Calculated properties

Crystal  Symmetry  Case  Method  Remark  ¹⁷⁷Hf isotropic hyperfine parameter a$_{iso}$ [MHz]  ¹⁷⁷Hf anisotropic hyperfine parameter b (A∥ = a + 2b) [MHz]
hafnium oxide (HfO$_2$)  Pca2$_1$  complex formed by a titanium-on-hafnium substitution and a zirconium-on-hafnium substitution (Ti$_{Hf}$–Zr$_{Hf}$), charge +1, spin 1/2, about C1 symmetry, nucleus: Hf with 7 O at 2.02 to 2.22 Å, 3.16 Å from the atom with the most spin  r2SCAN on HSE06 geometries  hardly checked against measurements for such a metal; a lower, rearranged state exists; the electron may be partly the host's own; the isotropic part lacks core polarization  -4.49  0.21